Computed values

We ran PBE on In$_{3}$Al$_{3}$Sb$_{3}$PAs$_{2}$ [Cm] and found that its energy of mixing from In3Al3P4As2 and In3Al3Sb4As2 in the Cm structure is 21.49 meV/atom.
We ran HSE06 on In$_{3}$Al$_{3}$Sb$_{2}$P$_{2}$As$_{2}$ [Cm] (remark: doubtful: it includes the strain energy of another functional's geometry) and found that its energy of mixing from In3Al3P4As2 and In3Al3Sb4As2 in the Cm structure is 10.86 meV/atom.